First-principles data

Within r²SCAN+rVV10, La2 O4 Zn1 [I4/mmm] is found to have a density of 7.05 g/cm³, an energy above competing phases of 59 meV/atom and a cohesive energy of 6.15 eV/atom.
Al1 Ge1 Na1 [P4/nmm] was studied in r²SCAN+rVV10, where its density equals 3.25 g/cm³, its energy above competing phases equals -120 meV/atom, its cohesive energy equals 3.23 eV/atom and its states at Fermi level equals 0.10 per eV per atom.
Ba1 N2 Ti1 [P2_1/c] was studied in r²SCAN+rVV10, where its density equals 4.99 g/cm³, its energy above competing phases equals 33 meV/atom and its cohesive energy equals 5.75 eV/atom.
rubidium orthoborate [P2_1/c] was studied in r²SCAN, where its density equals 3.96 g/cm³, its energy above competing phases equals 6 meV/atom and its cohesive energy equals 4.46 eV/atom.
Within r²SCAN, Fe1 Ni2 Si3 [P-3m1] is found to have a density of 6.59 g/cm³, an energy above competing phases of 184 meV/atom, a cohesive energy of 4.90 eV/atom and a states at Fermi level of 0.20 per eV per atom.
Within r²SCAN+rVV10, Cu1 O3 P1 [Pnma] is found to have a density of 3.63 g/cm³, an energy above competing phases of 122 meV/atom and a cohesive energy of 4.93 eV/atom.
Cs1 Ga1 S7 Zn5 [Pmn2_1] was studied in r²SCAN+rVV10, where its density equals 4.12 g/cm³, its energy above competing phases equals 68 meV/atom and its cohesive energy equals 3.41 eV/atom.
Al2 Be2 In3 N9 Si2 [P1] (spin-paired calculation) was studied in r²SCAN, where its density equals 5.12 g/cm³ and its cohesive energy equals 5.09 eV/atom.
Within r²SCAN, C3 Hf2 In3 O2 Sc7 Sr2 [Pmm2] is found to have a density of 5.68 g/cm³, an energy above competing phases of 101 meV/atom, a cohesive energy of 5.42 eV/atom and a states at Fermi level of 0.37 per eV per atom.
Within r²SCAN, CdZnF4 [C2/c] is found to have a density of 5.72 g/cm³ and a cohesive energy of 3.50 eV/atom.
Within r²SCAN+U, Al2WO6 [P321] is found to have a density of 6.45 g/cm³ and an energy above competing phases of 69 meV/atom.
Ni5Fe4S4 [I4/m] was studied in r²SCAN, where its density equals 6.10 g/cm³, its energy above competing phases equals 123 meV/atom, its cohesive energy equals 4.39 eV/atom and its states at Fermi level equals 0.43 per eV per atom.